First-principles data

According to SevenNet-0 (machine-learned potential), BaAl2Sn3 (space group P6/mmm) (remark: without LO-TO splitting) has a top optical phonon of 214 cm-1.

At the DFT (PBEsol) level, Cu3Pt (space group #47) (remark: without LO-TO splitting) shows a top optical phonon of 242 cm-1.

At the HSE06 hybrid DFT level, Fr2MoAgCl6 (space group Fm-3m) (on the lattice of Fr2MoAgBr6) (remark: without LO-TO splitting) shows a top optical phonon of 264 cm-1.

According to HISS, HgK2Se4Si (space group #121) (remark: without LO-TO splitting) has a top optical phonon of 426 cm-1.

According to r2SCAN meta-GGA, GaV (space group #63) ((001) in-plane biaxial strain of +1.5%, no out-of-plane cell relaxation) (remark: without LO-TO splitting) has a top optical phonon of 302 cm-1.

According to PET-MAD-S 1.6 (machine-learned potential), Cd2Cu4S3Se3 (space group #156) (remark: without LO-TO splitting) has a top optical phonon of 313 cm-1.

At the DFT (PBEsol) level, Ca2SiGeO6 (space group Fm-3m) (on the lattice of Sr2SiGeO6) (remark: without LO-TO splitting) shows a top optical phonon of 817 cm-1.

According to HISS, Lu3Ni2Au (space group P4/mmm) (remark: without LO-TO splitting) has a top optical phonon of 142 cm-1.

At the SevenNet-0 (machine-learned potential) level, As2BaCa (space group #187) (remark: without LO-TO splitting) shows a top optical phonon of 185 cm-1.

At the PBEsol+D3(BJ) level, Br2Cl2Li2Mg (space group #65) (remark: without LO-TO splitting) shows a top optical phonon of 384 cm-1.

At the PET-OMAD-S (machine-learned potential) level, Ba2Ge3Si (space group #187) (remark: without LO-TO splitting) shows a top optical phonon of 270 cm-1.

According to SevenNet-0 (machine-learned potential), CuFeZn6 (space group #123) (remark: not the ground state; without LO-TO splitting) has a top optical phonon of 193 cm-1.